{"formula": "Al2SrSb2O7", "sg": "R32", "case": "hole trapped by its own lattice distortion", "xc": "DFT-r2SCAN", "trapping energy [eV]": 0.55, "level above valence band [eV]": 1.49, "distortion energy [eV]": 0.94, "hopping barrier [eV]": 0.16}
{"formula": "Cu2La2O2TeS", "sg": "P4mm", "case": "hole trapped by its own lattice distortion", "xc": "DFT-r2SCAN", "remark": "no self-trapped carrier was found", "trapping energy [eV]": 0.00}
{"formula": "C3H12NNaO8P2", "sg": "P-1", "case": "small electron polaron", "xc": "r²SCAN+rVV10", "remark": "no self-trapped carrier was found", "trapping energy [eV]": 0.00}
{"formula": "AlF3", "sg": "Cmcm", "case": "self-trapped hole", "xc": "DFT-r2SCAN", "trapping energy [eV]": 1.66, "level above valence band [eV]": 4.27, "distortion energy [eV]": 2.61, "hopping barrier [eV]": 0.72}
{"formula": "antiperovskite Ca3SnO", "sg": "Pm-3m", "case": "self-trapped hole", "xc": "DFT-r2SCAN", "remark": "no self-trapped carrier was found", "trapping energy [eV]": 0.00}
{"formula": "alpha′-Ga2S3", "sg": "Cc", "case": "hole trapped by its own lattice distortion", "xc": "DFT-r2SCAN", "trapping energy [eV]": 0.10, "level above valence band [eV]": 0.61, "distortion energy [eV]": 0.51}
{"formula": "NbLaCa2O6", "sg": "Pc", "case": "hole trapped by its own lattice distortion", "xc": "DFT-r2SCAN", "trapping energy [eV]": 0.72, "level above valence band [eV]": 2.06, "distortion energy [eV]": 1.34}
{"formula": "Zn4P6N12S", "sg": "I-43m", "case": "hole trapped by its own lattice distortion", "xc": "DFT-r2SCAN", "trapping energy [eV]": 0.22, "level above valence band [eV]": 0.62, "distortion energy [eV]": 0.40}
{"formula": "Ba2BiInS5", "sg": "Cmc21", "case": "self-trapped electron", "xc": "r²SCAN+rVV10", "remark": "no self-trapped carrier was found", "trapping energy [eV]": 0.00}
{"formula": "Cd2ZnO3", "sg": "Imm2", "case": "self-trapped hole", "xc": "DFT-r2SCAN", "remark": "no self-trapped carrier was found", "trapping energy [eV]": 0.00}
{"formula": "Ga2Ca5As6", "sg": "Pbam", "case": "small electron polaron", "xc": "DFT-r2SCAN", "remark": "no self-trapped carrier was found", "trapping energy [eV]": 0.00}
{"formula": "Nb4SnBa6O18", "sg": "R-3m", "case": "small electron polaron", "xc": "DFT-r2SCAN", "trapping energy [eV]": 0.57, "level below conduction band [eV]": 1.48, "distortion energy [eV]": 0.91}
{"formula": "ReLi5O6", "sg": "C2/m", "case": "hole trapped by its own lattice distortion", "xc": "DFT-r2SCAN", "trapping energy [eV]": 0.87, "level above valence band [eV]": 2.29, "distortion energy [eV]": 1.42, "hopping barrier [eV]": 0.27}
{"formula": "CdSO4·H2O", "sg": "P2_1/c", "case": "small electron polaron", "xc": "DFT-r2SCAN", "trapping energy [eV]": 0.25, "level below conduction band [eV]": 1.88, "distortion energy [eV]": 1.63}
{"formula": "Nb3Sb2Te5", "sg": "I-43m", "case": "small electron polaron", "xc": "DFT-r2SCAN", "remark": "no self-trapped carrier was found", "trapping energy [eV]": 0.00}
{"formula": "LuTaO4", "sg": "I41/a", "case": "self-trapped electron", "xc": "DFT-r2SCAN", "trapping energy [eV]": 0.82, "level below conduction band [eV]": 1.93, "distortion energy [eV]": 1.11, "hopping barrier [eV]": 0.31}
{"formula": "Cd3Ag2P10", "sg": "R3m", "case": "small electron polaron", "xc": "DFT-r2SCAN", "remark": "no self-trapped carrier was found", "trapping energy [eV]": 0.00}
{"formula": "AuPS4", "sg": "P-1", "case": "hole trapped by its own lattice distortion", "xc": "r²SCAN+rVV10", "remark": "no self-trapped carrier was found", "trapping energy [eV]": 0.00}
{"formula": "BaPdP2O8", "sg": "C2/m", "case": "small electron polaron", "xc": "DFT-r2SCAN", "trapping energy [eV]": 0.48, "level below conduction band [eV]": 1.21, "distortion energy [eV]": 0.73, "hopping barrier [eV]": 0.16}
{"formula": "La2NBr2F", "sg": "Ibam", "case": "hole trapped by its own lattice distortion", "xc": "DFT-r2SCAN", "trapping energy [eV]": 0.53, "level above valence band [eV]": 1.30, "distortion energy [eV]": 0.77}
{"formula": "tetragonal perovskite ZrSrO3", "case": "hole trapped by its own lattice distortion", "xc": "DFT-r2SCAN", "remark": "The perfect crystal gains by a distortion that a defect or a carrier set off in another calculation, so it is probably unstable at 0 K, and these numbers are for the undistorted form", "trapping energy [eV]": 0.56, "level above valence band [eV]": 1.63, "distortion energy [eV]": 1.07, "hopping barrier [eV]": 0.07}
{"formula": "SrCa5O6", "sg": "C2/m", "case": "self-trapped electron", "xc": "DFT-r2SCAN", "remark": "no self-trapped carrier was found", "trapping energy [eV]": 0.00}
{"formula": "ZB GaAs", "case": "hole trapped by its own lattice distortion", "xc": "DFT-r2SCAN", "remark": "no self-trapped carrier was found", "trapping energy [eV]": 0.00}
{"formula": "Fe2MoP12", "sg": "Pbcn", "case": "small electron polaron", "xc": "DFT-r2SCAN", "remark": "no self-trapped carrier was found", "trapping energy [eV]": 0.00}
{"formula": "Al2MgO4 spinel", "sg": "Fd-3m", "case": "hole trapped by its own lattice distortion", "xc": "DFT-r2SCAN", "trapping energy [eV]": 0.67, "level above valence band [eV]": 2.09, "distortion energy [eV]": 1.42}
{"formula": "ordered CdSn0.5Si0.5As2", "sg": "I-4", "case": "hole trapped by its own lattice distortion", "xc": "r²SCAN+rVV10", "remark": "no self-trapped carrier was found", "trapping energy [eV]": 0.00}
{"formula": "GaMg2PN4", "sg": "Pmn2_1", "case": "small electron polaron", "xc": "DFT-r2SCAN", "remark": "no self-trapped carrier was found", "trapping energy [eV]": 0.00}
{"formula": "CuAu-ordered GaSb0.5As0.5", "sg": "P-4m2", "case": "small electron polaron", "xc": "r²SCAN+rVV10", "remark": "no self-trapped carrier was found", "trapping energy [eV]": 0.00}
{"formula": "C14H10Br2Cu2N4", "sg": "C2/c", "case": "small electron polaron", "xc": "r²SCAN+rVV10", "remark": "the carrier may be free", "trapping energy [eV]": 0.08, "level below conduction band [eV]": 0.27, "distortion energy [eV]": 0.19}
{"formula": "C17H10AgF5N4O2", "sg": "P-1", "case": "small electron polaron", "xc": "r²SCAN+rVV10", "remark": "no self-trapped carrier was found", "trapping energy [eV]": 0.00}
{"formula": "WSeS", "sg": "P-3m1", "case": "self-trapped electron", "xc": "r²SCAN+rVV10", "remark": "no self-trapped carrier was found", "trapping energy [eV]": 0.00}
{"formula": "In2S3", "sg": "I4_1/amd", "case": "hole trapped by its own lattice distortion", "xc": "DFT-r2SCAN", "trapping energy [eV]": 0.33, "level above valence band [eV]": 1.02, "distortion energy [eV]": 0.69}